Computed values

F on O's site next to La on Zr's site in HfZrO4 [Pc] (polar orthorhombic phase, Hf and Zr in alternate (001) planes, charge +1, spin 1/2, on the O site with 2 Hf and 1 Zr at a mean 2.11 Å, about C1 symmetry, nucleus: Zr with 7 O at 2.02 to 2.29 Å, 2.12 Å from the atom with the most spin) was studied in r2SCAN on HSE06 geometries (remark: a lower, rearranged state exists; the isotropic part is numerically unsure by about 3 MHz; the isotropic part lacks core polarization; in a test radical the isotropic part was over 25% off the all-electron value), where its a_iso(⁹¹Zr) equals 12.9 MHz.
La on Zr's site next to a vacancy of O in ZrSiO4 [I41/amd] (charge 0, spin 1/2, about Cs symmetry, nucleus: Zr with 8 O at 2.10 to 2.28 Å, 3.64 Å from the atom with the most spin) was studied in HSE06 (remark: this charge is never the stable one; the isotropic part is numerically unsure by about 3 MHz; the isotropic part lacks core polarization), where its a_iso(⁹¹Zr) equals -15.9 MHz.
Ir on Zr's site in monoclinic ZrO2 [P21/c] (charge 0, spin 1/2, about C1 symmetry, nucleus: Zr with 7 O at 2.05 to 2.26 Å, 3.2 Å from the atom with the most spin) was studied in DD-PBE0 on HSE06 geometries (remark: hardly checked against measurements for such a metal; the isotropic part is numerically unsure by about 3 MHz; the isotropic part lacks core polarization), where its a_iso(⁹¹Zr) equals -16.5 MHz.